Simulation summary

We ran r²SCAN+rVV10 on a free-standing (-111) film of 5 cation layers cut from monoclinic (P21/c) Hf0.5Zr0.5O2 (Hf and Zr in alternate planes, with 5 H2O taken up on each face per 44 Å² cell) (remark: not checked against measurements; some molecules are loosely bound and turn easily; sensitive to the arrangement of H) and found that its mean d(cation–OH) for OH bonded to 2 cations on the face with lower E_vac is 2.20 Å, its mean q_Bader of OH bound to 2 cations (face with lower E_vac) is -0.69 e, its mean Bader charge of H2O bound to no cations (at the face with the lower vacuum level) is -0.01 e, its average bond length d of H2O with 1 cation neighbor on the lower-vacuum-level side is 2.33 Å and its atoms-in-molecules (AIM) charge averaged over H2O species bonded to 1 cation on the face with the lower-lying vacuum level is 0.00 e.
We ran r²SCAN+rVV10 on a freestanding HfO2 membrane with (111) faces and 4 cation layers, derived from the polar oIII polymorph (Pca2_1) (P ∥ c, OH⁻(ads) on the P+ face and H⁺(ads) on the P− face, 1 of each per 45 Å² cell) (remark: not checked against measurements) and found that its average cation–OH bond length for 2-fold coordinated OH on the positive polar surface is 2.25 Å and its average Bader charge of OH coordinated to 2 cations on the positively polarized surface is -0.69 e.
We ran r²SCAN+rVV10 on a freestanding ZrO2 membrane with (001) faces and 12 cation layers, derived from the polar oIII polymorph (Pca2_1) (c as the polar axis, uptake of 2 H2O per surface plus transfer of 1 H⁺ from the positive to the negative surface, cell area 27 Å²) (remark: not checked against measurements) and found that its d_avg(OH–cation) for 2-fold coordination at the negative polar surface is 2.20 Å, its Bader charge averaged over OH species bonded to 2 cations at the surface with negative bound charge is -0.69 e, its average M–H2O bond length for H2O attached to 1 metal center at the P− surface is 2.28 Å and its average net Bader charge of 1-fold cation-coordinated H2O at the negative polar surface is -0.02 e.